Formula; Symmetry; System; Theory; Remark; Result; measured
GaAlN2; Cm, No. 8; P_N defect (site 2 of 6), 1 in 12; PBEsol; -; "lattice constant a 16.69 angstrom; b-axis length 3.198 angstrom; unit-cell parameter c 5.189 angstrom; mean distance between the dopant and its 4 nearest neighbours 2.189 angstrom; relative variation of the volume per atom 5.755 %"; -
MoFe2B4; -; (001)-cut slab, about 12 Å thick, with V for the outermost Fe; PBEsol; -; "average nearest-neighbor distance ⟨dNN⟩ 1.941 angstrom; distance between the outermost atomic planes 11.15 angstrom; distance from a substituted site to the nearest host atom in the film 2.147 angstrom"; -
orthorhombic InS; Pnnm; neutral In vacancy, 32-atom cell; PBEsol; -; "average outward displacement of the defect's nearest neighbors 0.185 angstrom; maximum atomic displacement in the host lattice 0.464 angstrom"; -
ThRh2; P63/mmc, No. 194; -; r²SCAN; -; ΔHf -0.8 eV atom⁻¹; -
Janus SnSSe; -; 2D form, 1 layer; HSE06@PBE; doubtful; EA 4.8 eV; -
RbBr (rubidium bromide); P4/mmm, No. 123; Se_Br defect, under +1% of biaxial strain in the (001) plane, 25% Se; WC; -; "net spin magnetisation per cell 1 μB; largest local magnetic moment (spin contribution) 0.812 μB"; -
GdPd2P2; I4/mmm; (100) surface, 8.2 Å film; r²SCAN; -; largest local magnetic moment (spin contribution) 7.119 μB; -
demicheleite-(Br) (bismuth sulfobromide); Pnma, No. 62; Se_S defect, 1 in 8; HSE06@PBE; -; "calculated max. energy gap near EF 2.540 eV; calculated E_gap (HOMO-LUMO) 2.540 eV"; undoped BiSBr (SbSI type, Pnma): band gap 1.88 eV
Ge3Si; Imm2, No. 44; (010) facet, 13.1 Å film, hydrogen-capped; PBEsol; -; ionization energy 4.2 eV; -
FeS; -; sheet; r²SCAN; -; electron work function 4.9 eV; -
IrPtSi2; Pmc21, No. 26; -; PBEsol; -; ΔHf -0.8 eV atom⁻¹; -
NbMoC2; P-3m1; neutral Nb vacancy, 36-atom cell, from the pure elements; r²SCAN; -; defect formation energy 4.5 eV; -
Cu4BN2Cl; P4/mmm, No. 123; neutral Cl_N defect, 32-atom cell, from the pure elements; PBEsol; -; defect formation energy 2.1 eV; -
lautite (CuAsS); -; neutral S_i defect, 24-atom cell, from the pure elements; r²SCAN; -; defect formation energy 1.5 eV; -
GaSb; -; (10-10) film, about 8 Å thick, with As for the outermost Sb; PBE; -; EA 4.4 eV; -
Zr3Ti2N5; C2/m, No. 12; (100) facet, 7.1 Å film; PBEsol; doubtful: it includes the strain energy of another functional's geometry; E_surf 2.0 J/m2; -
Li8SiGeO8; Amm2; -; PBE; -; "isotropic aggregate VS 4.377 km s⁻¹; θD^el 682.0 K"; -
B2NP; R3m, No. 160; (11-20) facet, 7.2 Å film; LDA; -; EA 5.1 eV; -
Cu3AsSe4; Fmm2, No. 42; -; r²SCAN; -; cell volume per atom 21 Å³/atom; -
alpha-Ti; P63/mmc; (0001) surface, 9.2 Å film; MS2; -; N(E) within ~0.2 eV of EF 1.559 states/eV per atom; -
Ba2NbTiO6; P4/mmm; neutral Ba vacancy, 30-atom cell, from the pure elements; optB88-vdW; doubtful: it includes the strain energy of another functional's geometry; defect formation energy 4.8 eV; -
ScNbN2Br2; Pmm2; -; HSE06; -; calculated energy gap 1.8 eV; -
In2GaSb3; P3m1, No. 156; Sn_In defect (site 1 of 2), 1 in 8; PBEsol; -; "lattice constant a 4.530 angstrom; unit-cell parameter c 11.15 angstrom; mean distance between the dopant and its 4 nearest neighbours 2.850 angstrom; relative variation of the volume per atom 1.169 %"; -
CsK3; P4/mmm, No. 123; -; SCAN; doubtful: it includes the strain energy of another functional's geometry; ΔHf 0.0 eV atom⁻¹; -